DFT results

r²SCAN gives kesterite Cu2ZnSnSe4 (I-4) (+3% shear strain between [100] and [001]) an E_strain of 2.451 meV/atom and a shearing stress of 1.125 GPa. MS2 predicts that rock-salt thallium chloride (+2% biaxial strain in the (110) plane) has an E_strain of 2.169 meV/atom and an average in-plane normal stress (+ tensile, − compressive) of 0.549 GPa.